With RPBE, we obtain for a (001)-oriented YCo2B2 surface [I4/mmm, No. 139] (slab: large) an adsorption energy of H2O by RPBE of -0.68 eV, an adsorption energy of NH3 by RPBE of -0.81 eV and an adsorption energy of H2O less that of NH3 by RPBE of 0.121 eV.
With RPBE, we obtain for a (101)-oriented L10 NiCu surface (slab: large) an adsorption energy of H2O by RPBE of -0.10 eV, an adsorption energy of NH3 by RPBE of -0.47 eV and an adsorption energy of H2O less that of NH3 by RPBE of 0.372 eV.